Crystal & Symmetry & Method & V/N [A^3/atom] \\
\hline
Rb4K4Ag4As3P & Cm & DFT-PBEsol & 30.1 \\
BaAg$_2$Al & R$\bar{3}$m & MACE-MPA-0 (machine-learned potential) & 27.5 \\
As2SO & P-1 & DFT (LDA) & 18.0 \\
Fe$_2$PtPdSiGe & P4mm & SevenNet-0 (machine-learned potential) & 13.3 \\